r²SCAN+rVV10 run on GaBa₂SbO (P2₁/m, no. 11) finished: Sb quadrupolar coupling magnitude = 224 MHz, highest-frequency Sb NQR line = 65.7 MHz, V_zz at the O nucleus = 5.30 ×10²¹ V/m², quadrupole asymmetry parameter for oxygen = 0.22, O quadrupolar coupling magnitude = 3.28 MHz, highest-frequency O NQR line = 0.976 MHz
r²SCAN+rVV10 run on niobium oxide triiodide (C2, no. 5) finished: O quadrupolar coupling magnitude = 1.21 MHz, highest-frequency O NQR line = 0.360 MHz
r²SCAN+U run on PbFeZr(PO4)3 (R3c) finished: Zr quadrupolar coupling magnitude = 1.16 MHz, highest-frequency Zr NQR line = 0.347 MHz, V_zz at the P nucleus = -0.47 ×10²¹ V/m², quadrupole asymmetry parameter for phosphorus = 0.99
r2SCAN run on NaSrMg2F7 (Imma) finished: Sr quadrupolar coupling magnitude = 41.9 MHz, highest-frequency Sr NQR line = 6.87 MHz